First-principles data

Crystal & Space group & Case & Functional & Remark & Result \\
\hline
Tl2RuCl2Br4 & C2/m & (001) surface, 5.8 Å film & r2SCAN & - & average nearest-neighbor distance 2.596 Å; separation of the film's two opposite outermost atomic planes 2.897 Å; minimum interatomic distance 2.305 Å \\
Rh8Ru & - & (100) film, about 8 Å thick ({110} on the underlying cubic axes), with Au for the outermost Rh & PBEsol & - & average nearest-neighbor distance 2.627 Å; z_max − z_min of the atomic positions 7.013 Å; nearest-neighbour separation between a substitutional atom and the host film 2.762 Å \\
ScFeSi & P4/nmm & (100) surface, 11.7 Å film & PBEsol & - & average nearest-neighbor distance 2.382 Å; separation of the film's two opposite outermost atomic planes 9.793 Å; minimum interatomic distance 2.249 Å \\
Nb4WSi3 & I4/mcm & (101) surface, 6.7 Å film & r2SCAN & - & average nearest-neighbor distance 2.581 Å; separation of the film's two opposite outermost atomic planes 5.577 Å; minimum interatomic distance 2.528 Å \\
Ga2Ni2Sr & #139 & (100) face, 12.4 Å film & r2SCAN & - & average nearest-neighbor distance 2.486 Å; separation of the film's two opposite outermost atomic planes 10.68 Å; minimum interatomic distance 2.276 Å \\
AlIn4N5 & #8 & (010) face, 3.4 Å film & HSE06 & - & average nearest-neighbor distance 1.928 Å; separation of the film's two opposite outermost atomic planes 2.850 Å; minimum interatomic distance 1.759 Å \\
S2Sc2Te & #71 & (010) face, 5.1 Å film & HSE06 & - & average nearest-neighbor distance 2.536 Å; separation of the film's two opposite outermost atomic planes 3.294 Å; minimum interatomic distance 2.432 Å \\
AgPd2Y4 & #166 & (10-11) face, 4.2 Å film & r2SCAN & - & average nearest-neighbor distance 2.801 Å; separation of the film's two opposite outermost atomic planes 3.347 Å; minimum interatomic distance 2.755 Å \\
AgCoY4 & #15 & (100) face, 12.2 Å film & PBEsol & - & average nearest-neighbor distance 2.740 Å; separation of the film's two opposite outermost atomic planes 10.63 Å; minimum interatomic distance 2.576 Å \\
Rh2YZn4 & #136 & (100) face, 14.7 Å film & r2SCAN & - & average nearest-neighbor distance 2.570 Å; separation of the film's two opposite outermost atomic planes 14.22 Å; minimum interatomic distance 2.423 Å \\
CuNbO3 & #2 & (010) face, 4.5 Å film & r2SCAN & - & average nearest-neighbor distance 1.846 Å; separation of the film's two opposite outermost atomic planes 3.870 Å; minimum interatomic distance 1.799 Å \\
F6SnZn & #148 & (10-10) face, 7.6 Å film & PBEsol & - & average nearest-neighbor distance 1.933 Å; separation of the film's two opposite outermost atomic planes 8.330 Å; minimum interatomic distance 1.755 Å \\
Cd2PbSTe2 & #156 & (11-20) face, 4.7 Å film & HSE06 & - & average nearest-neighbor distance 2.654 Å; separation of the film's two opposite outermost atomic planes 2.798 Å; minimum interatomic distance 2.505 Å \\
Cl6CsInV & #149 & (11-20) face, 9.8 Å film & r2SCAN & not the ground state & average nearest-neighbor distance 2.520 Å \\
4H-Ag & #194 & (11-20) face, 4.3 Å film & r2SCAN & - & average nearest-neighbor distance 2.812 Å; separation of the film's two opposite outermost atomic planes 2.794 Å; minimum interatomic distance 2.768 Å \\
Ba3MoO6 & C2/m & (010) surface, 6.0 Å film & HSE06 & - & average nearest-neighbor distance 2.099 Å; separation of the film's two opposite outermost atomic planes 4.923 Å; minimum interatomic distance 1.764 Å \\